DFT results

According to transition-state theory on HSE06-D3(BJ)//r2SCAN+rVV10 with a ωB97M-V cluster correction, the reaction O-H* + O-InEt2* → (O)2InEt* + C2H6 (later ligand exchange; following O-H* + InEt3 → O-InEt2* + C2H6; the grafted In is bonded to one O and one OH of the surface) on non-crystalline SiO₂ bearing 4.1 surface OH groups per nm² (in-plane supercell area of 1.45 nm²) (remark: r2SCAN+rVV10 missed its lab check on barriers; one patch of a glass that a learned potential made) has a log10 of the rate constant of crossing the barrier in s⁻¹ (100 °C) of -4.4, a log10 of the rate constant of crossing the barrier in s⁻¹ (200 °C) of -0.7, a log10 of the rate constant of crossing the barrier in s⁻¹ (300 °C) of 1.8 and a log10 of the rate constant of crossing the barrier in s⁻¹ (400 °C) of 3.5.

At the PBEsol (partly with r2SCAN force constants) + T-matrix and Boltzmann transport level, Er on Hf's site in monoclinic HfO2 (P21/c) (charge -1, no free-carrier scattering, averaged over directions) (remark: the same calculation in r2SCAN missed its lab check on dopants that give free carriers; the defect's scattering is probably a little low; the host's anharmonic force constants fit less well than usual) shows a lattice thermal conductivity at 300 K (1e17 defects/cm³) of 13.1 W/(m K), a lattice thermal conductivity at 300 K (1e18 defects/cm³) of 13.1 W/(m K), a lattice thermal conductivity at 300 K (1e19 defects/cm³) of 13.1 W/(m K), a lattice thermal conductivity at 300 K (1e20 defects/cm³) of 12.7 W/(m K) and a lattice thermal conductivity at 300 K (1e21 defects/cm³) of 10.4 W/(m K).

According to hybrid DFT (HSE06), Au on Si's site next to In on Si's site in diamond cubic Si (Fd-3m) (charge 0, spin 1, about C3v symmetry, nucleus: Si with 4 Si at 2.34 to 2.36 Å, 3.93 Å from the atom with the most spin, mean of 6 alike) (remark: the ground state is unsure; the isotropic part lacks core polarization) has an isotropic ²⁹Si hyperfine coupling a of -2.81 MHz and an axial ²⁹Si hyperfine coupling b (A∥ = a + 2b) of -1.90 MHz.

According to PBEsol on HSE06 geometries, a defect pair of the O vacancy and La substituting for Al in corundum (Al₂O₃) (charge -1, spin 1/2, about C1 symmetry, nucleus: O with 4 Al at 1.85 to 1.97 Å, 3.62 Å from the atom with the most spin) has an isotropic ¹⁷O hyperfine coupling a of -49.4 MHz, an axial ¹⁷O hyperfine coupling b (A∥ = a + 2b) of -3.56 MHz, a quadrupole coupling eQVzz/h of ¹⁷O of 1.86 MHz and a net spin on the atom (in its Voronoi cell) of 0.036 electrons.

At the transition-state theory on RPBE with r2SCAN+rVV10's prefactor level, the Pt monomer at an A step (square microfacet) on Ir(111) (remark: the same calculation in r2SCAN+rVV10 missed its lab check on barriers) shows a rate per path of hopping on the terrace (25 °C) of 6.8e+07 s⁻¹, a rate per path of hopping on the terrace (100 °C) of 5.2e+08 s⁻¹, a rate per path of hopping on the terrace (250 °C) of 5.3e+09 s⁻¹ and a rate per path of hopping on the terrace (400 °C) of 1.9e+10 s⁻¹.